{"compound": "beta-Ga2O3", "system": "Be substitutional on Ga, charge 0, spin 1/2, on the Ga site with 4 O at a mean 1.84 Å, about Cs symmetry, nucleus: Be with 3 O at 1.60 to 1.65 Å, part of the defect, 1.98 Å from the atom with the most spin", "method": "PBEsol on HSE06 geometries", "⁹Be Fermi contact parameter [MHz]": 2.15, "⁹Be anisotropic hyperfine parameter b (A∥ = a + 2b) [MHz]": -0.63, "⁹Be quadrupole coupling constant [MHz]": 1.13, "∫(ρ↑ − ρ↓) dV over the atom's Voronoi cell [electrons]": -0.007}
{"compound": "4H-SiC", "space_group": "P63mc", "system": "Be on Si's site next to P on Si's site, 4H polytype, charge 0, spin 1/2, on the hexagonal site of Si and the quasi-cubic site of Si, about C1 symmetry, nucleus: Be with 3 C at 1.81 to 1.87 Å, part of the defect, 2.28 Å from the atom with the most spin", "method": "r2SCAN on HSE06 geometries", "⁹Be Fermi contact parameter [MHz]": 3.89, "⁹Be anisotropic hyperfine parameter b (A∥ = a + 2b) [MHz]": -1.39, "⁹Be quadrupole coupling constant [MHz]": 1.57, "∫(ρ↑ − ρ↓) dV over the atom's Voronoi cell [electrons]": 0.051}
{"compound": "diamond (C)", "system": "substitutional Be impurity next to a substitutional Sn impurity, charge -1, spin 1/2, about C3v symmetry, nucleus: Be with 6 C at 1.62 to 2.06 Å and 1 Sn at 1.96 Å, part of the defect and with the most spin", "method": "PBEsol on HSE06 geometries", "⁹Be Fermi contact parameter [MHz]": -34.1, "⁹Be anisotropic hyperfine parameter b (A∥ = a + 2b) [MHz]": -3.85, "⁹Be quadrupole coupling constant [MHz]": 1.65, "∫(ρ↑ − ρ↓) dV over the atom's Voronoi cell [electrons]": 0.198}
{"compound": "wurtzite GaN", "space_group": "P63mc", "system": "Be substitutional on Ga next to a N vacancy, charge +1, spin 1/2, about C3v symmetry, nucleus: Be with 3 N at 1.71 Å, part of the defect, 3.71 Å from the atom with the most spin", "method": "DD-PBE0 on HSE06 geometries", "remark": "this charge is never the stable one", "⁹Be Fermi contact parameter [MHz]": 0.26, "⁹Be anisotropic hyperfine parameter b (A∥ = a + 2b) [MHz]": -0.30, "⁹Be quadrupole coupling constant [MHz]": 2.13, "∫(ρ↑ − ρ↓) dV over the atom's Voronoi cell [electrons]": 0.033}
{"compound": "h-BN", "system": "Be substitutional on B next to a Be substitutional on B, at the measured lattice, charge +1, spin 3/2, about C1 symmetry, nucleus: Be with 4 N at 1.62 to 1.95 Å, part of the defect, 1.62 Å from the atom with the most spin", "method": "PBEsol on HSE06 geometries", "⁹Be Fermi contact parameter [MHz]": 2.45, "⁹Be anisotropic hyperfine parameter b (A∥ = a + 2b) [MHz]": 0.25, "⁹Be quadrupole coupling constant [MHz]": 0.86, "∫(ρ↑ − ρ↓) dV over the atom's Voronoi cell [electrons]": 0.013}
{"compound": "w-AlN", "system": "Be substitutional on Al next to a N vacancy, charge -1, spin 1/2, about Cs symmetry, nucleus: Be with 3 N at 1.71 to 1.72 Å, part of the defect, 3.39 Å from the atom with the most spin", "method": "r2SCAN on HSE06 geometries", "⁹Be Fermi contact parameter [MHz]": 0.35, "⁹Be anisotropic hyperfine parameter b (A∥ = a + 2b) [MHz]": -0.15, "⁹Be quadrupole coupling constant [MHz]": 1.86, "∫(ρ↑ − ρ↓) dV over the atom's Voronoi cell [electrons]": 0.002}